{"compound": "LiNbO3-type magnesium metastannate", "system": "5 GPa", "method": "GGA-PBEsol", "relative enthalpy ΔH vs. the R32 polymorph [meV/atom]": -15.84}
{"compound": "YAlO3 (yttrium orthoaluminate)", "space_group": "No. 167", "system": "4 GPa", "method": "r²SCAN", "relative enthalpy ΔH vs. the R32 polymorph [meV/atom]": -275.3}
{"compound": "Zn2NaBO3F2", "space_group": "No. 167", "system": "5 GPa", "method": "optB88-vdW", "relative enthalpy ΔH vs. the R32 polymorph [meV/atom]": 0.000}